First-principles data

| crystal | symmetry | case | method | remark | result |
|---|---|---|---|---|---|
| acetic acid adsorbed on α-cristobalite SiO2(101) with 4.9 Cl per nm² | - | molecularly adsorbed at 0.61 per nm² | RPBE-D3//r²SCAN+rVV10 | not checked against measurements | adsorption energy E_ads (negative = exothermic) -0.29 eV |
| free-standing 4-cation-layer (0001) slab of hexagonal P-3m1 La2O3 | - | indices based on a 3.9 × 3.9 × 6.1 Å unit cell, 2×2 supercell, coverage of 5 HF per 53 Å² on each side | PBEsol on r²SCAN+rVV10 geometries | not checked against measurements; the film left that phase as it relaxed, and what it became depends on the search; the phase may yet survive in DFT; sensitive to the arrangement of H | size of the vacuum-level shift from one face to the other 0.00 eV |
| otherwise H-covered Ge(001)-2×1 | - | band of the symmetric Ge-B stretch of BH2 bonded to two Ge (one mode per cell) at the reacting site after the step B2H6(g) → BH3* + BH3(g) (at the two atoms of one dimer (bare Ge and bare Ge)), 2.6 nm² cell | DFT (PBEsol) | not checked against measurements; the product may have lower forms; rough, from few k-points | IR intensity per cell summed over both in-plane directions 3.2 km/mol |
| clean (0001) surface of ruthenium | - | band of the symmetric Ru-Ti stretch of Ti bonded to two Cl and four Ru (mixed with the symmetric Ti-Cl stretch of Cl bonded to Ru and Ti; one mode per cell) at the reacting site after the step TiCl3* → TiCl2* + Cl* (earlier: TiCl4 dissociates at its bond to Cl), 1.0 nm² surface cell | DFT (PBEsol) | such values missed their lab check in r2SCAN+rVV10; the product may have lower forms | harmonic normal-mode frequency 314 cm^-1 |
| the aqueous equilibrium [Ce(C4H4O6)(H2O)6]⁺ + H2O ⇌ [Ce(C4H4O6)(OH)(H2O)6] + H⁺ | - | ligand, in any protonation state: L-tartrate | r²SCAN-D4/SMD//B3LYP-D4 with 12 explicit outer waters | the same calculation in ωB97M-V/SMD missed its lab check; the method's mean absolute error on like measurements is 2.6 log units; Ce's f orbital was held fixed, which can move it by several kJ/mol | dissociation constant (pKa, 25 °C) 4.1 |
| Si dangling bond (backed by two C and one N) with added NH2 near the interface of nitrided SiO2 on 4H-SiC(11-20) | - | distance 0.7 Å from interface 2 into 4H-SiC | HISS | one site in one model; the site was built around H, so may be tight; a lower structure may be missing; its depth differs with its charge; not checked against measurements | passivation reaction energy (negative if exothermic) exchanging atoms with N2 molecules and H2 molecules (Fermi level at mid-gap of 4H-SiC) -3.02 eV; passivation reaction energy (negative if exothermic) from NH3, releasing 1/2 H2, Fermi level at mid-gap of 4H-SiC -1.80 eV |
| diamond cubic Si | Fd-3m | Au on Si's site next to interstitial Cr, charge +1, spin 1, about C3v symmetry, nucleus: Si with 4 Si at 2.34 to 2.41 Å and 1 Cr at 2.50 Å, 2.5 Å from the atom with the most spin, mean of 3 alike | PBEsol on HSE06 geometries | may be spin-contaminated; the isotropic part lacks core polarization | isotropic ²⁹Si hyperfine parameter A_iso 14.9 MHz; anisotropic ²⁹Si hyperfine constant b (A∥ = a + 2b) 1.99 MHz |
| short-circuited Pt/o-Hf0.5Zr0.5O2/Pt heterostructure (polar Pca2_1 phase, all layers (111)-oriented) | - | 6 cation planes thick, ordered alloy, fcc Pt strained to fit the film, abrupt single-domain model, polarization counted from cubic fluorite, polarized from bottom to top, with one O vacancy just above cation plane 5 from the bottom (by its place in the cubic fluorite), on a site that is threefold in the bulk, one per 45 Å², neutral cell | r²SCAN+rVV10 | not checked against measurements; an electrode reconstructed; the vacancy moved to another sort of site, and these values are for that one | E_f(vacancy) (vs. O2 at 0 K, uncorrected) 3.27 eV; excess Bader electron count due to the defect, summed over the bottom electrode's own atoms 0.02; number of electrons donated by the defect to the top electrode's own atoms (Bader analysis) 0.88 |
| the aqueous oxidation of the Ge-Si bond of Ge(SiH3)3-SiH3 (a cluster model of SiGe) by H2O2 with NH3 | - | 3 further explicit waters, etchant at 1 mol/L, its parts already together, multistep oxidation | ωB97M-V/SMD//B3LYP-D4 | this method missed its lab check; ωB97M-V's barriers for Ge and SiGe are far above those from measured etch rates | contribution of the gas-phase electronic energy to Δ‡G at T = 25 °C 57.0 kJ/mol; continuum solvation component of the Gibbs free energy barrier at 25 °C -54.3 kJ/mol; zero-point correction to the Gibbs free energy barrier at 25 °C 7.1 kJ/mol; thermal enthalpy term ΔH‡_therm of the Gibbs energy of activation at 25 °C 0.5 kJ/mol; ΔG‡ − ΔH‡ at 25 °C (entropic term, −TΔS‡) 53.5 kJ/mol |
| aminated monoclinic HfO2(001) (bridging NH2: 3.8 nm⁻², bridging OH: 3.8 nm⁻²) | - | O atom (bonded to N and 2 Hf of the surface) of reacted atomic O (turned into H2NO (with NH2 from the slab, on Hf)), surface coverage 0.95 nm⁻² | r²SCAN+rVV10 | the surface is metastable, as it has a lower form; other products may be lower | length of the O-N bond to the substrate 1.43 Å; d_min(O_ads–Hf_surf) 2.11 Å; maximum bond length r_max(O–Hf_surf) 2.15 Å; Δz above the uppermost heavy atom of the adsorbate-free surface -0.3 Å |
| CF2CCHC(CF2)OH adsorbed on the Al/Cu-terminated (101) surface of θ-CuAl2 | - | - | rev-vdW-DF2 | this method missed its lab check | E_ads (negative if bound) -2.30 eV; reaction energy of formation from gaseous H2O, CH4, HF and H2 9.01 eV |
| HfB2 (hafnium boride) | P6/mmm | AlB2-type, uniaxial tension along [2-1-10], other stress components relaxed | r2SCAN meta-GGA | past the first instability in r2SCAN | shortest B–B bond length at peak stress among bonds present in the unstrained crystal 1.73 Å; longest B–B bond length at peak stress (bonds as defined in the unstrained crystal) 2.18 Å; min. Hf-B distance at max. stress (neighbors defined at zero strain) 2.47 Å; maximum Hf–B bond length at peak stress (bonds as defined in the unstrained crystal) 2.71 Å |
| CHCHCCHCHCHCO(ads) → CHCHCHCCHCH(ads) + CO(ads) on Rh(100) | - | - | optB88-vdW//rev-vdW-DF2 | not checked against measurements | reaction energy at infinite separation of the adsorbed species -0.32 eV |
| clean In2O3(111) (bixbyite, space group Ia-3) | - | Hf atom (in Cl3Hf; bonded to 3 Cl, and to 3 O of the surface) of reacted HfCl4 (split into Cl3Hf (on In and O) and Cl (on In)), surface coverage 0.56 nm⁻² | r²SCAN on r²SCAN+rVV10 geometries | other products may be lower | Bader effective charge of hafnium in the ground state 2.49 e; Hf Bader charge (core-hole state, incl. hole charge) 2.54 e; extra electrons in the adsorbate's Bader volumes with the core hole relative to the ground state (overestimate of charge transfer) 0.50 |
| (100)-oriented NiO with a clean surface | - | etch step PF3(g) → F (on 1 Ni) + PF2 (on 1 O), which forms POF2, where the POF2 is held as an anion (PF3 breaking its P-F bond), 1.38 nm² supercell | ωB97M-V//r²SCAN+rVV10 | not checked against measurements; no Hubbard U | activation barrier from an intermediate 1.07 eV; E_TS relative to the separated reactants 0.19 eV; reverse activation energy from an intermediate 0.74 eV; overall activation barrier (maximum energy increase from any state to a subsequent one) 1.07 eV |
| Be-doped monoclinic HfO2 (P21/c) with Be on 3.12% of cation sites and charge-compensating vacancies on 1.56% of O sites | - | in-plane lattice fixed to the polar phase's (111) plane at -2% biaxial strain, most stable orientation of this phase, one Hf31BeO63 special quasirandom structure | DFT-LDA | not checked against measurements; the monoclinic phase is strongly distorted | mean strain-clamped static permittivity, electronic plus ionic 20.0; clamped out-of-plane static permittivity, long axis ≈55° and twofold axis ≈55° from the film normal, normal within its acute angle 20.2; tr(ε_∞)/3 4.92; ε_min^S (static, smallest principal value) 15.3; middle principal static relative permittivity at fixed strain 19.8; largest principal low-frequency dielectric constant, clamped (fixed strain) 24.8 |
| reaction MoCp(CO)2(NO)* → Mo(cyclo[CCHCHCHCH])(CO)2(NO)* + H* on Mo(321) precovered with 1.8 (Cp) per nm² | - | supercell area of 1.67 nm² | harmonic transition-state theory on rev-vdW-DF2 | this method missed its lab check on clean surfaces' barriers; an adsorbed state may be short-lived; may be too fast, as any rise to the separated fragments isn't counted | log10 k_f(200 °C) in s⁻¹ 5.1; log10 k_f(300 °C) in s⁻¹ 6.4; log10 k_f(400 °C) in s⁻¹ 7.4 |
| H/Cu(111) at a coverage of 13.7 atoms/nm² | - | recoil ejection of CuH from the surface, outward kick normal to the surface on all of CuH including shared ligands, 9 Cu-Cu, 2 Cu-H, 2 H-Cu bonds to the surface, Cu 0.79 Å below the highest atom, A = 0.66 nm², T = 0 K | r²SCAN+rVV10 on r²SCAN geometries | the same calculation in r2SCAN missed its lab check on differences between elements' cohesive energies | ΔE for removal of neutral CuH to infinity (all atoms frozen) 5.52 eV |
| amorphous InGaZnO4 with 6.9 OH per nm² | - | band of the bend of OH bonded to Ga (one mode per cell) at the reacting site before the step O-SiH2(NHtBu)* + H2O → O-SiH2(OH)* + tBuNH2 (earlier: SiH2(NHtBu)2 binds at O-H and loses NHtBu as tBuNH2), 1.2 nm² cell | r²SCAN+rVV10 | such values missed their lab check in r2SCAN+rVV10; one small patch, and a learned potential made the glass | harmonic normal-mode frequency 844 cm^-1 |
| H atom transfer from adsorbed CH2CHCH2 to the Al-terminated Ni2Al3(10-11) surface, leaving CH2CHCH* | - | - | rev-vdW-DF2 | - | TS C···H distance (bond cleavage) 1.60 Å; ν‡ (magnitude of the imaginary frequency, fixed slab) 1031 cm^-1; net Bader charge of the adsorbate at the transition state -1.71 e; zero-point energy correction to the forward activation energy -0.17 eV |
| V_O+2H complex in a-InGaO (In:Ga = 1:5) | - | 8 sites able to capture electrons sampled, E_F − E_CBM = 0 | HSE06 (relaxed in HSE06) | a learned potential made the glass; not checked against measurements | proportion of sites with a stable charge of +2 75 %; proportion of sites with a stable charge of 0 25 % |
| gaseous AuBr2 | - | name: gold dibromide | B2GP-PLYP-D3(BJ)//ωB97X-D3(BJ) | this method's mean absolute error is over its lab check's limit | EA (adiabatic) 4.27 eV |
| beta-Si3N4 | - | interstitial P (P_i), charge state +2, 1 unpaired electron | HSE06 hybrid DFT | - | distance between P and its nearest N neighbour 1.89 Å; bond-stretching force constant k between P and its nearest N neighbor 4.6 eV/Å²; separation of phosphorus from its 2nd nearest neighbouring nitrogen atom 1.89 Å; k_stretch(P–N) for the 2nd closest N atom to P 5.0 eV/Å²; distance between P and its nearest Si neighbour 2.48 Å; bond-stretching force constant k between P and its nearest Si neighbor 7.2 eV/Å² |
| a-In–Ga–Zn–O with cation ratio In:Ga:Zn = 3:1:1 | - | In atom (bonded to 5 O; 2.69 Å from the defect) at an O vacancy holding two H (charge +2; as one H on metal and a hydroxyl; the missing O was bonded to 2 In and 1 Ga; nearest metals Ga at 1.7 Å, In at 2.3 Å, In at 2.9 Å, In at 3.3 Å and Zn at 3.4 Å) | LAK on r²SCAN geometries | such values missed their lab check, which had only other elements; a learned potential made the glass; includes a lasting rearrangement of the glass | ¹¹⁵In quadrupolar coupling constant C_Q -110 MHz |
| NbP (niobium phosphide) | I41md | free-standing (112) slab, 0.66 nm thick,, [1-10] transport at 300 K, asymmetrically terminated film of 6 atomic planes, Nb-terminated top side decorated with ordered Cl adatoms at an areal density of 3.4 nm⁻² | PBEsol + non-self-consistent spin-orbit coupling on rescaled r²SCAN geometries | not checked against measurements; functionals differ widely on its moments | ballistic conductance per unit width at E − E_F = -0.2 eV 1.43 G₀/nm; ballistic conductance per unit width at E − E_F = -0.1 eV 1.97 G₀/nm; ballistic conductance per unit width at E − E_F = +0.1 eV 3.80 G₀/nm; ballistic conductance per unit width at E − E_F = +0.2 eV 3.20 G₀/nm |
| α-GaN | - | Al–Be defect pair (Al_Ga–Be_i), charge +2, Cs symmetry, local vibrational mode: the 8th highest of 10 found about its light atoms, in a phonon gap | r2SCAN meta-GGA | further local modes may be missing | fraction of the mode's kinetic energy localized on the defect's Al atom 0.36; modal KE fraction (nearby Ga, maximum of 3 values) 0.08; fractional contribution of a nearby gallium atom to the kinetic energy of the mode (2nd highest of 3 such contributions) 0.07; modal KE fraction (N neighbour, 1.85 Å from defect Al) 0.07; modal KE fraction (N neighbour, 1.83 Å from defect Al) 0.06; mode kinetic energy fraction on the 3rd-largest contributor of 3 nearby Ga atoms 0.03 |
| theta-Al2O3 | C2/m | Ca migration by the vacancy mechanism, path: the lowest for long-range travel along one line, on Al's site, paired with a vacancy of Al, charge -4 | r2SCAN meta-GGA | depends on the cell's size; a rival form or path lies close; not checked against measurements | lowest principal component of the activation elastic dipole tensor, transition state minus the orientation average of the ground state (positive if the crystal expands) -5.1 eV; middle principal value of the elastic dipole difference between the transition state and the orientational average of the ground state, positive for expansion 11.0 eV; largest principal value of the saddle-point elastic dipole tensor relative to the orientationally averaged ground-state dipole tensor (positive for lattice expansion) 33.2 eV |
| amorphous Ga-Zn-O with Ga:Zn = 1:1 | - | Zn atom (bonded to 6 O at 1.92 to 2.48 Å), pristine structure from quench run 5 | HSE06 on r²SCAN geometries | such values missed their lab check; a learned potential made the glass | QCC C_Q for Zn-67 -29.0 MHz |
| amorphous In-Zn-O with In:Zn = 2:1 | - | O atom (bonded to 3 In; 2.82 Å from the defect) at an O vacancy holding two H (charge +2; as one H on metal and a hydroxyl; the missing O was bonded to 2 In and 2 Zn; nearest metals Zn at 2.2 Å, In at 2.2 Å, Zn at 2.3 Å, In at 2.6 Å and In at 2.9 Å) | r2SCAN meta-GGA | not checked against measurements; a learned potential made the glass; includes a lasting rearrangement of the glass; without the cell's charged background, about 0.2 eV higher per unit of positive charge; with the core hole its sign may differ | O 1s binding energy shift in the initial-state approximation, relative to the O mean in the pristine film -0.01 eV; O 1s BE shift (initial state only, same atom, defective minus pristine) 0.22 eV |
| rutile TiO2 | P42/mnm | Os incorporated on the Ti sublattice (Os_Ti), charge +3, spin 1/2, about D2h symmetry, nucleus: O with 1 Os at 1.88 Å and 2 Ti at 2.07 to 2.09 Å, 1.88 Å from the atom with the most spin, mean of 4 alike | r²SCAN on HSE06 geometries | in a test radical the isotropic part was over 25% off the all-electron value | a_iso(¹⁷O) -8.38 MHz; axial component of the ¹⁷O hyperfine tensor, (A∥ − A_iso)/2 -13.5 MHz |
| a-In–Ga–Zn–O with cation ratio In:Ga:Zn = 3:1:2 | - | O atom (bonded to 1 In and 2 Zn; 1.46 Å from the defect) at interstitial H (charge -1; as a hydroxyl; nearest metals Ga at 2.3 Å, Zn at 2.5 Å, In at 2.6 Å, In at 2.8 Å and Zn at 2.8 Å) | r2SCAN meta-GGA | not checked against measurements; a learned potential made the glass; it may ionize in a larger cell; metals trap two of the electrons, and in HSE06 such forms are almost never as stable as charge +1; without the cell's charged background, about 0.2 eV higher per unit of positive charge; with the core hole its sign may differ | O 1s binding energy shift in the initial-state approximation, relative to the O mean in the pristine film 0.17 eV; O 1s BE shift (initial state only, same atom, defective minus pristine) 0.48 eV |
| InAl7N8 (indium aluminum nitride) | Cm | B incorporated on the N sublattice (B_N), ordered compound, not a random alloy, Wyckoff site 2a, 4 × Al at d_avg = 1.94 Å | HSE06 hybrid DFT | a charge may not be stable | most positive stable charge state 6 e |